Simulation summary

When rhombohedral Pd4Ni3 (R-3m, rhombohedral) (FM ordering) is calculated with r2SCAN, the DOS near E_F (about ±0.4 eV) is 0.929 states/eV per atom, the electron spin polarization in an energy window around E_F is -60.93 % and the maximum site-projected spin moment is 1.130 μ_B.
We ran PBEsol on orthorhombic Ca2Co2O5 (Pbam, orthorhombic) and found that its DOS near E_F (about ±0.4 eV) is 0.612 states/eV per atom, its electron spin polarization in an energy window around E_F is -69.54 % and its maximum site-projected spin moment is 1.665 μ_B.